Calculated properties

compound & space group & case & theory & E_vac − EF [eV] \\
\hline
tetragonal Fe7 Mn1 (100) surface & I4/mmm, no. 139 & 9.9 Å film & DFT (PBEsol) & 4.98 \\
ScZr2In3 & Cmmm & (100) surface, 13.2 Å film & hybrid DFT (HSE06) & 3.86 \\